DFT results

[DFT (PBEsol)] Hf2Ir2Co2SnAl (space group P-4m2, #115): density of states within about 0.2 eV of the Fermi level = 0.440 states/eV per atom, spin polarisation near the Fermi level = 20.30 %, largest spin moment on one atom = 1.204 μB, magnetocrystalline anisotropy (positive for an easy axis) = 0.043 meV/atom, magnetocrystalline anisotropy per volume (positive for an easy axis) = 0.446 MJ/m³, orbital moment of the most magnetic element = 0.038 μB
[DFT-LDA] NbCoNiAl (space group F-43m, #216), (001) plane strained biaxially by -1.5%: density of states within about 0.2 eV of the Fermi level = 1.130 states/eV per atom, mean Fermi velocity = 1.824 10⁵ m/s, largest spin moment on one atom = 0.000 μB
[DFT (PBEsol)] W2C (space group P-31m), -2% biaxial strain in the (11-20) plane: density of states within about 0.2 eV of the Fermi level = 0.548 states/eV per atom, energy relative to the unstrained cell = 20.92 meV/atom, mean in-plane stress, positive in tension = -13.47 GPa
[SG4] Mg6BiSbN (space group F-43m, #216): density of states within about 0.2 eV of the Fermi level = 0.411 states/eV per atom
[DFT-LDA] MgTaBi (space group P4/nmm, #129): density of states within about 0.2 eV of the Fermi level = 0.805 states/eV per atom
[DFT-LDA] IrSe2 (space group P42/mnm, #136): density of states within about 0.2 eV of the Fermi level = 1.092 states/eV per atom
[PBEsol+SOC] HoSH (space group P-6m2, #187): density of states within about 0.2 eV of the Fermi level = 1.244 states/eV per atom, largest spin moment on one atom = 3.689 μB, largest orbital moment on one atom, in size = 4.042 μB
[r2SCAN meta-GGA] NiGe (space group P213, #198): density of states within about 0.2 eV of the Fermi level = 0.386 states/eV per atom